{"formula": "rhombohedral C1 Ge3 Si3 Sn1", "sg": "R3m, rhombohedral", "xc": "PET-OMat-S (machine-learned potential)", "remark": "without LO-TO splitting", "maximum zone-center phonon frequency (no LO-TO splitting) [cm-1]": 543}
{"formula": "monoclinic Ga3 Se2 Te1", "sg": "Cm, monoclinic", "case": "-3.6% biaxial (001) strain at constant perpendicular cell length", "xc": "PBE+D3(BJ)", "effective mass of electrons [m0]": 0.25}